r2SCAN+rVV10 predicts that a random alloy of Pb$_{x}$Cd$_{1-x}$Te (x = 0.743) in Fm$\bar{3}$m (remark: The semilocal gap was 0.16 eV narrower at other k-points than at the end members' valleys, so the gap is too wide by about that) has a ΔE$_{f}$ of -0.46 eV per atom.
r2SCAN+rVV10 predicts that Tl4LaF7 in C2/m has a minimum La–F interatomic distance of 2.31 angstrom and a minimum Tl–F interatomic distance of 2.39 angstrom.
DFT (r2SCAN) predicts that the (110) surface of Bi4O7 in P-1 (ending in Bi over O) has an outward relaxation of surface Bi atoms relative to the slab center of -0.24 angstrom.
DFT (r2SCAN) predicts that a (01$\bar{1}$2) slab of trigonal Ba$_{3}$HfSn$_{2}$O$_{9}$ in P$\bar{3}$m1 (terminated by half a layer of O, with BaSnO, 2 O and BaHfO beneath, from the bulk band edges) has an electron affinity (EA) of 2.63 eV.